Calculated properties

[r²SCAN+rVV10//rev-vdW-DF2] MoO₂* → MoO* + O* on Mo(321) (remark: this method puts whole depositions too far uphill): reaction energy E_rxn, non-interacting separate adsorbates = 0.07 eV
[r²SCAN+rVV10] Si₀.₅Ge₀.₅(100)-(2×1) with its dimer atoms each bearing one H, etch step (*Si)2(*SiH)GeH + HCl(g) → (*Si)(*SiH)GeHCl + *SiH (HCl breaking the Ge-Si back bond), Ge site with initial d(Ge–H) = 1.54 Å and d(Ge–Si) = 2.40, 2.41, 2.44 Å, 1.22 nm² supercell (remark: not checked against measurements; one random arrangement of the alloy; other bonds change too): ΔE_rxn (separated reactants → product) = 1.61 eV
[optB88-vdW//r²SCAN+rVV10] methylated a-SiO₂ representing SiOCH, with surface densities of 2.8 nm⁻² for Si-CH₃ and 1.4 nm⁻² for OH, reaction O-[C4H12NSi]* + Ru(EtCp)(NC4H4) → O-Ru(NC4H4)* + [C4H12NSi]EtCp (Ru(EtCp)(NC4H4) = (ethylcyclopentadienyl)(pyrrolyl)ruthenium) at a full inhibitor layer of bis(dimethylamino)dimethylsilane (bound by SiMe2(NMe2)2 + H* → SiC4H12N* + C2H7N; 0.7 per nm²), 1.45 nm² supercell (remark: not checked against measurements; one patch of a glass that a learned potential made; the slab may have a lower form): energy of the adsorbed products relative to the separated reactants = 2.35 eV, overall reaction energy, separated reactants to separated products = 3.68 eV
[r²SCAN+rVV10] Cu (111), bare, reaction [C4H9O3P]H* + HfCp(NMe2)3 → [C4H9O3P]Hf(C5H5)(NMe2)2* + HNMe2 (HfCp(NMe2)3 = (cyclopentadienyl)tris(dimethylamido)hafnium) at a full inhibitor layer of butylphosphonic acid (bound by BuPO3H2 → PC4H10O3* + ½ H2; 5.4 per nm²), less one molecule per cell,, 1.48 nm² supercell (remark: not checked against measurements; the reference layer relaxed to a lower form; the separated products may be too high): overall reaction energy, separated reactants to separated products = 0.92 eV